{"compound": "Al2InGaO6", "space_group": "R3", "method": "PBEsol", "remark": "doubtful", "hole mass (harmonic mean over directions) [m_e]": 1.619}
{"compound": "Al6As2PSb3", "space_group": "No. 25", "method": "PBEsol", "hole mass (harmonic mean over directions) [m_e]": 0.282, "shear modulus (Hill average) [GPa]": 34.06, "Young's modulus (Hill average) [GPa]": 86.58, "highest zone-centre vibration of the computed cell [cm⁻¹]": 401.4, "energy of mixing from Al2AsSb and Al2PSb in the Pmm2 structure [meV/atom]": 0.526, "Poisson's ratio (Hill average)": 0.271}
{"compound": "β-GaS", "method": "LDA", "hole mass (harmonic mean over directions) [m_e]": 0.369}
{"compound": "SnGeSi2O8", "space_group": "No. 6", "method": "r2SCAN", "hole mass (harmonic mean over directions) [m_e]": 1.389, "energy of mixing from GeSiO4 and SnSiO4 in the Pmn21 structure [meV/atom]": 16.71}